Simulation summary

Q: What does PET-OMat-S+D3(BJ) (machine-learned potential) give for Sn2PtS6 (P-3m1)?
A: The E_f is -0.52 eV per atom.

Q: What does PBE give for Sr₂FeO₃F (P4/nmm) (ε_biax = +1% in the (001) plane)?
A: The total magnetic moment per atom is 0.62 μ_B/atom.

Q: What does rev-vdW-DF2 give for InBN2 (P-6m2)?
A: The V/N is 12.0 Å³ per atom.

Q: What does PBE give for Ni2In-type Mn₂Sn (ε_[11̄00] = +0.5%, uniaxial)?
A: The unit-cell parameter a is 4.509 Å, the c-axis lattice parameter is 5.470 Å, the volumetric mass density is 7.913 g cm⁻³, the ⟨dNN⟩ is 2.643 Å, the shortest Mn–neighbor distance in the first coordination shell is 2.597 Å and the d_max from Mn to its first coordination shell is 2.954 Å.
When unstrained Mn2Sn (Ni2In type, P63/mmc) is measured, a = 4.379, c = 5.486 Å.